Relaxed structures from a DFT study of the aqueous equilibrium [La(H3SiO4)(H2O)7]²⁺ ⇌ [La(H3SiO4)(OH)(H2O)6]⁺ + H⁺; ligand, in any protonation state: silicate

They can include metastable forms and fragments. Learned potentials proposed many of the starting structures.

A dissolved species (16 H, 1 La, 11 O and 1 Si atoms, charge +1, singlet), relaxed in B3LYP-D4 in a continuum of water:
29
pbc="F F F"
La -0.648 -0.051 -0.014
O 1.069 1.387 0.868
Si 2.648 1.267 0.722
O 3.216 -0.253 0.966
O 2.995 1.752 -0.849
O 3.557 2.181 1.761
O -0.298 -1.319 2.437
O -2.438 1.061 -1.657
O 0.757 0.754 -2.125
O -2.121 1.484 1.601
O -1.046 -1.842 -1.966
O -2.962 -1.296 0.508
O 1.164 -1.72 0.321
H 3.904 1.636 -1.164
H 3.461 3.143 1.702
H -0.995 -1.966 2.623
H 0.35 -1.785 1.841
H -2.185 1.146 -2.59
H -3.316 0.647 -1.67
H 1.629 1.121 -1.848
H 0.953 0.066 -2.778
H -1.608 2.154 2.08
H -2.833 1.977 1.163
H -0.802 -2.755 -1.746
H -1.952 -1.898 -2.307
H -2.989 -2.237 0.273
H -3.287 -1.256 1.422
H 2.503 -0.932 0.711
H 1.275 -2.467 -0.283

A dissolved species (16 H, 1 La, 11 O and 1 Si atoms, charge +1, singlet), relaxed in B3LYP-D4 in a continuum of water:
29
pbc="F F F"
La -0.506 0.47 0.378
O 1.439 -0.319 -0.826
Si 1.667 -1.743 -1.558
O 0.34 -2.647 -1.51
O 2.118 -1.56 -3.158
O 3.005 -2.512 -0.892
O -0.625 -2.126 0.871
O -2.554 1.998 -0.335
O -1.507 -0.794 -1.713
O 0.504 1.968 -1.699
O -0.126 2.808 1.563
O 1.17 0.104 2.395
O -2.324 0.146 2.28
H 2.906 -1.021 -3.316
H 3.039 -2.516 0.075
H -0.048 -2.445 1.581
H -0.24 -2.491 0.005
H -2.613 2.19 -1.285
H -3.429 1.656 -0.093
H -0.885 -1.596 -1.751
H -2.4 -1.149 -1.594
H 1.129 1.197 -1.648
H 1.02 2.744 -1.432
H -0.515 3.574 1.111
H 0.793 3.06 1.746
H 1.36 0.874 2.953
H 2.038 -0.232 2.12
H -2.19 -0.565 2.926
H -2.565 0.926 2.805

A dissolved species (14 H, 1 La, 10 O and 1 Si atoms, charge +1, singlet), relaxed in B3LYP-D4 in a continuum of water:
26
pbc="F F F"
La -0.157 1.011 0.627
O -0.192 -1.278 1.357
Si -0.095 -2.749 0.79
O 0.144 -2.58 -0.866
O -1.474 -3.607 1.076
O 1.111 -3.711 1.386
O 2.24 2.089 0.995
O 0.178 2.724 -1.417
O -2.542 2.1 0.23
O -1.463 -0.305 -1.35
O 1.728 -0.24 -0.901
O -0.499 1.932 2.716
H 2.025 -3.415 1.262
H -0.979 -1.152 -1.45
H 2.266 2.969 1.4
H -0.521 2.737 -2.09
H 0.257 -3.375 -1.409
H -0.628 2.314 3.591
H 1.328 -1.108 -1.118
H -2.894 2.117 -0.674
H -1.46 -4.564 0.928
H 1.9 0.186 -1.754
H -2.687 2.995 0.577
H 2.836 2.14 0.231
H 1.006 2.65 -1.919
H -1.426 0.12 -2.22

A dissolved species (12 H, 1 La, 9 O and 1 Si atoms, charge +1, singlet), relaxed in B3LYP-D4 in a continuum of water:
23
pbc="F F F"
La 0.623 -0.42 -1.245
O -1.385 0.97 1.753
Si -2.438 0.002 0.872
O -1.589 -0.543 -0.346
O -3.781 0.897 0.516
O -3.006 -1.227 1.811
O 1.044 -0.465 1.449
O 0.258 -0.312 -3.51
O 3.04 0.647 -0.974
O 0.186 2.052 -0.34
O 1.666 -2.822 -1.011
H 0.019 -0.219 -4.438
H 3.76 0.304 -1.527
H 2.222 -3.154 -1.734
H 1.868 -0.064 1.764
H 0.983 2.553 -0.109
H -3.679 -1.025 2.479
H -3.654 1.716 0.014
H -0.303 1.927 0.502
H -1.717 1.438 2.534
H 2.154 -3.027 -0.198
H 3.405 0.68 -0.075
H 0.325 0.092 1.815

A dissolved species (16 H, 1 La, 11 O and 1 Si atoms, charge +1, singlet), relaxed in B3LYP-D4 in a continuum of water:
29
pbc="F F F"
La 0.691 0.185 -0.273
O -1.654 0.726 0.261
Si -2.769 -0.253 0.833
O -4.327 0.305 0.803
O -2.75 -1.714 0.081
O -2.437 -0.442 2.462
O -0.219 2.853 -0.322
O 2.698 -1.476 0.381
O -0.428 0.602 -2.679
O 2.585 0.617 -2.093
O 0.337 -0.418 2.295
O -0.27 -1.986 -0.689
O 2.523 1.547 1.121
H 2.89 -2.193 -0.244
H 3.344 0.013 -2.099
H 0.157 -2.753 -0.283
H -1.809 -1.927 -0.249
H -0.363 3.203 -1.214
H 3.029 1.044 1.779
H -0.304 -0.123 -3.312
H -4.768 0.337 -0.058
H -0.616 -0.495 2.531
H 2.326 0.711 -3.023
H -2.93 -1.116 2.953
H 3.19 2.022 0.6
H 3.552 -1.045 0.544
H -1.036 2.338 -0.106
H -1.39 0.686 -2.585
H 0.749 -1.246 2.585

A dissolved species (16 H, 1 La, 11 O and 1 Si atoms, charge +1, singlet), relaxed in B3LYP-D4 in a continuum of water:
29
pbc="F F F"
La -0.198 -0.056 0.739
O -0.73 -0.797 -1.724
Si 0.435 0.091 -2.394
O 0.912 1.142 -1.265
O 1.669 -0.971 -2.802
O 0.044 0.806 -3.841
O -1.128 -2.542 0.221
O -2.7 0.213 -0.303
O 0.828 -1.204 2.875
O -0.665 2.597 0.279
O 1.83 -1.651 -0.052
O -1.753 0.571 2.773
O 2.172 1.199 1.072
H 2.458 -0.59 -3.216
H -0.539 1.578 -3.796
H -2.07 -2.666 0.415
H -1.092 -2.206 -0.711
H -2.926 1.138 -0.484
H -2.224 -0.112 -1.113
H 0.271 -1.86 3.325
H 1.675 -1.652 2.723
H -0.051 2.4 -0.475
H -0.179 3.202 0.859
H 1.589 -2.577 0.106
H 1.979 -1.589 -1.021
H -1.319 0.882 3.583
H -2.47 1.204 2.609
H 2.118 2.062 1.51
H 2.062 1.386 0.107

A dissolved species (14 H, 1 La, 10 O and 1 Si atoms, charge +1, singlet), relaxed in B3LYP-D4 in a continuum of water:
26
pbc="F F F"
La -0.925 0.548 -0.458
O 1.73 -1.311 2.223
Si 2.262 0.046 1.424
O 1.011 0.885 0.952
O 3.31 0.758 2.482
O 3.1 -0.414 0.057
O -1.812 2.418 1.214
O -0.602 -1.821 0.795
O -1.934 -1.289 -2.118
O -3.525 0.148 0.056
O -0.843 2.114 -2.182
O 1.069 -0.663 -1.795
H -0.414 2.304 -3.025
H -1.126 3.018 1.549
H 3.877 -0.987 0.142
H -3.865 -0.74 -0.138
H -2.691 -1.003 -2.654
H 0.207 -1.836 1.355
H 1.905 -0.62 -1.278
H 3.812 1.527 2.174
H 1.266 -0.242 -2.646
H 2.375 -1.96 2.545
H -2.523 2.998 0.9
H -0.544 -2.606 0.23
H -3.835 0.348 0.953
H -1.284 -1.62 -2.758

A dissolved species (14 H, 1 La, 10 O and 1 Si atoms, charge +1, singlet), relaxed in B3LYP-D4 in a continuum of water:
26
pbc="F F F"
La 0.172 0.174 0.223
O -1.513 -0.129 -1.654
Si -1.658 -1.722 -1.449
O -1.284 -2.493 -2.88
O -3.229 -2.234 -1.18
O -0.68 -2.074 -0.213
O 1.743 2.018 1.413
O 1.724 -1.392 1.75
O -1.551 2.167 0.618
O -0.875 -0.045 2.636
O 2.398 -0.327 -1.074
O 0.295 1.69 -2.099
H -1.465 -3.443 -2.92
H -3.595 -2.017 -0.31
H 2.601 2.187 0.991
H 1.95 1.879 2.351
H 2.629 -1.075 1.897
H 1.829 -2.285 1.383
H -1.17 3.021 0.876
H -2.107 2.361 -0.154
H -1.244 0.751 3.049
H -0.296 -0.442 3.304
H 3.194 -0.565 -0.574
H 2.689 0.307 -1.747
H -0.497 1.101 -2.239
H -0.06 2.586 -1.999

A dissolved species with 12 outer waters (40 H, 1 La, 23 O and 1 Si atoms, charge +1, singlet), relaxed in B3LYP-D4 in a continuum of water:
65
pbc="F F F"
La -0.5 -0.193 -0.275
O 1.026 1.477 0.637
Si 2.62 1.44 0.762
O 3.166 -0.057 1.207
O 3.22 1.796 -0.749
O 3.258 2.462 1.878
O -0.731 -0.826 2.326
O -1.437 1.008 -2.534
O 1.292 0.474 -2.238
O -2.281 1.537 0.814
O -0.753 -2.177 -2.074
O -2.883 -1.48 0.027
O 1.415 -1.693 0.236
H 4.189 1.665 -0.908
H 2.782 3.311 2.052
H -1.689 -0.791 2.546
H -0.471 -1.776 2.36
H -0.551 1.177 -2.902
H -1.838 0.303 -3.099
H 2.073 0.932 -1.853
H 1.617 -0.371 -2.627
H -1.761 2.228 1.29
H -2.796 1.977 0.099
H -1.076 -2.939 -1.54
H -1.481 -1.939 -2.695
H -2.65 -2.436 0.013
H -3.241 -1.283 0.918
H 2.538 -0.783 0.852
H 1.779 -2.088 -0.569
O 1.779 -2.102 -3.096
H 1.805 -2.298 -4.044
H 0.845 -2.265 -2.817
O -1.687 -3.942 -0.175
H -1.021 -3.899 0.56
H -1.993 -4.86 -0.225
O -0.004 1.111 4.188
H -0.611 0.992 4.934
H -0.197 0.359 3.582
O -3.605 2.256 -1.474
H -3.913 3.12 -1.785
H -2.803 2.038 -2.002
O 5.897 1.359 -1.072
H 5.958 0.564 -0.484
H 6.126 1.038 -1.958
O 1.764 4.677 2.485
H 1.74 5.373 1.811
H 0.897 4.205 2.402
O 0.147 -3.358 1.722
H 0.751 -2.783 1.127
H 0.72 -3.967 2.21
O -3.427 -0.289 2.439
H -4.115 -0.068 3.083
H -3.194 0.54 1.955
O -0.405 3.018 2.182
H -0.378 2.489 3.012
H 0.172 2.465 1.566
O -4.613 -0.399 -1.838
H -4.426 0.558 -1.737
H -4.067 -0.823 -1.135
O -2.737 -1.104 -3.653
H -3.029 -1.246 -4.565
H -3.546 -0.896 -3.114
O 5.755 -0.704 0.723
H 5.778 -1.585 0.321
H 4.798 -0.533 0.922

A dissolved species with 12 outer waters (40 H, 1 La, 23 O and 1 Si atoms, charge +1, singlet), relaxed in B3LYP-D4 in a continuum of water:
65
pbc="F F F"
La -0.454 0.057 0.091
O 1.455 1.304 1.025
Si 3.005 1.151 0.679
O 3.498 -0.424 0.566
O 3.238 1.824 -0.84
O 4.03 1.846 1.755
O 0.291 -1.264 2.329
O -2.402 1.187 -1.4
O 0.686 1.374 -1.887
O -1.611 1.79 1.809
O -1.318 -1.685 -1.826
O -2.585 -1.276 1.119
O 1.42 -1.49 -0.538
H 3.985 1.437 -1.337
H 3.701 2.596 2.313
H -0.157 -2.145 2.292
H 1.239 -1.45 2.242
H -2.208 1.353 -2.359
H -3.116 0.51 -1.396
H 1.635 1.537 -1.689
H 0.643 0.792 -2.681
H -0.909 2.229 2.348
H -2.075 2.495 1.294
H -1.003 -2.566 -1.522
H -2.296 -1.698 -1.808
H -2.237 -2.153 1.4
H -2.919 -0.834 1.939
H 2.735 -0.963 0.145
H 1.608 -1.363 -1.48
O 0.085 -3.694 -0.574
H 0.71 -2.881 -0.537
H 0.597 -4.432 -0.934
O -1.842 1.582 -4.04
H -1.181 0.856 -4.15
H -2.59 1.335 -4.605
O 1.516 -1.835 -5.672
H 1.002 -2.486 -6.175
H 2.229 -2.353 -5.265
O -1.133 -3.512 1.795
H -0.682 -3.762 0.945
H -1.28 -4.328 2.296
O 0.02 -0.393 -3.856
H 0.536 -0.946 -4.487
H -0.437 -1.001 -3.23
O -2.888 3.438 0.058
H -3.836 3.564 0.216
H -2.825 2.67 -0.563
O 0.107 0.225 4.673
H 0.158 -0.369 3.888
H 0.788 -0.101 5.28
O -3.96 -1.092 -1.188
H -4.888 -1.365 -1.232
H -3.656 -1.243 -0.258
O 5.276 -0.112 -1.582
H 5.006 -0.651 -2.34
H 4.737 -0.447 -0.83
O 0.637 2.518 3.185
H 1.005 2.05 2.37
H 0.521 1.791 3.839
O -3.259 0.221 3.286
H -4.163 0.57 3.297
H -2.713 0.916 2.839
O 3.013 3.839 3.327
H 3.398 3.832 4.217
H 2.116 3.428 3.425

A dissolved species with 12 outer waters (42 H, 1 La, 24 O and 1 Si atoms, charge +1, singlet), relaxed in B3LYP-D4 in a continuum of water:
68
pbc="F F F"
La -0.184 -0.085 -0.633
O 1.428 1.624 0.021
Si 2.982 1.456 0.339
O 3.293 0.061 1.172
O 3.776 1.353 -1.127
O 3.648 2.704 1.171
O -0.209 -0.287 2.073
O -1.451 0.506 -2.851
O 1.625 0.197 -2.538
O -1.822 1.784 0.294
O -0.457 -2.46 -2.052
O -2.351 -1.575 0.104
O 1.582 -1.648 0.202
H 4.672 0.985 -1.134
H 3.021 3.193 1.766
H -1.05 0.07 2.456
H -0.151 -1.211 2.36
H -1.048 0.226 -3.709
H -2.303 0.018 -2.786
H 2.497 0.503 -2.216
H 1.769 -0.6 -3.097
H -1.416 2.673 0.189
H -2.732 1.774 -0.093
H -0.462 -3.073 -1.281
H -1.352 -2.501 -2.425
H -1.899 -2.382 0.424
H -2.984 -1.283 0.802
H 2.663 -0.685 0.869
H 2.074 -2.03 -0.54
O -0.305 -3.474 0.503
H -0.002 -4.328 0.845
H 0.491 -2.852 0.512
O -0.288 -0.279 -5.22
H 0.332 -0.989 -4.926
H -0.91 -0.717 -5.82
O 3.093 -4.013 -5.022
H 3.538 -4.542 -4.341
H 2.647 -4.667 -5.584
O 1.185 1.41 3.826
H 0.773 0.805 3.169
H 2.086 1.034 3.978
O -3.692 -0.921 -2.173
H -3.262 -1.378 -1.411
H -4.228 -1.583 -2.633
O 3.7 0.302 3.844
H 3.604 0.135 2.87
H 3.756 -0.576 4.25
O -4.202 -0.458 1.783
H -3.667 0.086 2.408
H -4.862 -0.926 2.317
O -4.39 1.234 -0.483
H -4.494 0.691 0.328
H -4.267 0.562 -1.187
O -2.352 1.133 2.91
H -1.987 1.691 3.639
H -2.179 1.599 2.06
O 1.399 -2.074 -4.026
H 0.801 -2.449 -3.343
H 1.981 -2.799 -4.352
O 0.035 3.8 0.404
H 0.223 4.457 -0.282
H 0.622 3.006 0.194
O 1.711 3.877 2.697
H 1.454 3.026 3.128
H 1.056 3.995 1.976
O -1.072 2.53 4.908
H -0.194 2.137 4.697
H -1.289 2.21 5.797

A dissolved species with 12 outer waters (42 H, 1 La, 24 O and 1 Si atoms, charge +1, singlet), relaxed in B3LYP-D4 in a continuum of water:
68
pbc="F F F"
La -0.312 -0.626 0.613
O 1.371 0.995 1.289
Si 2.925 1.018 0.911
O 3.6 -0.484 1.032
O 3.01 1.538 -0.669
O 3.856 2.005 1.843
O 0.067 -2.291 2.717
O -2.296 0.673 -0.621
O 0.736 0.479 -1.637
O -1.341 0.524 2.771
O -0.97 -2.368 -1.378
O -2.596 -1.912 1.235
O 1.686 -2.055 0.284
H 3.879 1.521 -1.143
H 3.56 2.946 1.793
H -0.648 -2.3 3.37
H 0.022 -3.158 2.26
H -1.952 1.398 -1.189
H -2.765 0.027 -1.203
H 1.639 0.836 -1.442
H 0.833 -0.19 -2.354
H -0.748 1.211 3.111
H -2.148 1.007 2.46
H -0.876 -3.219 -0.909
H -1.927 -2.223 -1.568
H -2.443 -2.618 1.88
H -3.395 -1.433 1.559
H 2.885 -1.189 0.808
H 2.02 -2.231 -0.611
O 0.153 -4.171 0.632
H 0.621 -5.017 0.598
H 0.85 -3.457 0.474
O -2.105 4.16 1.926
H -1.225 3.865 1.573
H -1.947 4.368 2.86
O 0.818 -1.673 -3.31
H 0.114 -2.054 -2.73
H 0.472 -1.703 -4.215
O 5.136 -1.255 -1.096
H 4.67 -1.001 -0.258
H 5.899 -1.787 -0.822
O -3.484 -1.405 -1.942
H -4.326 -1.522 -1.427
H -3.747 -1.337 -2.872
O -3.456 1.809 1.589
H -3.077 2.713 1.719
H -3.11 1.49 0.721
O -0.798 2.666 -1.789
H -0.169 1.91 -1.919
H -0.844 3.135 -2.636
O 0.224 3.349 0.76
H 0.592 2.444 0.982
H -0.074 3.27 -0.171
O 2.655 4.492 1.481
H 1.773 4.202 1.143
H 3.06 4.974 0.744
O -4.846 -0.495 1.958
H -4.497 0.425 1.981
H -5.284 -0.645 2.809
O 3.144 -2.889 -2.306
H 2.442 -2.376 -2.757
H 3.812 -2.246 -1.987
O 5.401 1.319 -1.962
H 5.444 0.352 -1.764
H 5.312 1.38 -2.925
O -5.74 -1.547 -0.446
H -6.044 -2.449 -0.259
H -5.494 -1.173 0.432
